{"compound": "Zr2VAl3", "space_group": "R-3m", "method": "r²SCAN", "E_f [eV/atom]": -0.5}